Computed values

Compound; Case; Functional; Remark; Adsorption energy for molecular (undissociated) adsorption, negative if favourable [eV]
amorphous HfO2 with 6.7 OH/nm²; "tricarbonyl(trimethylenemethane)ruthenium adsorbed on a full inhibitor layer of ethanol (bound by EtOH + OH* → C2H5O* + H2O; 5.9 per nm²), lateral cell area: 1.19 nm²"; optB88-vdW//r²SCAN+rVV10; "not checked against measurements; one patch of a glass that a learned potential made"; -0.78